Computed values

formula	space group	system	method	result
tetragonal BaMn2Sn2	I4/mmm, No. 139	under +2.25% shear between [100] and [001]	r²SCAN	N(E) within ~0.2 eV of E_F 0.217 states/eV per atom; largest single-site spin moment (m_max) 4.256 μ_B; strain-induced change in total energy 1.179 meV/atom; shear stress 0.653 GPa
tetragonal TiNb5Sb2	P-4m2, No. 115	-	GGA-PBEsol	wavenumber of the lowest-lying optical phonon at the Brillouin zone centre (negative if imaginary) 103.8 cm⁻¹
hexagonal SnCdSeTe	P63mc, No. 186	-	r2SCAN+rVV10	mean atomic volume 33.0 Å^3/atom
PbSb2O6-type CaSb2O6	P-31m, No. 162	-4.5% biaxial strain parallel to (0001), zero out-of-plane strain	GGA-PBEsol	average nearest-neighbor distance 2.004 Å; minimum first-shell coordination distance d_min of Sb 1.969 Å; longest center-to-vertex distance in the Sb coordination polyhedron 1.969 Å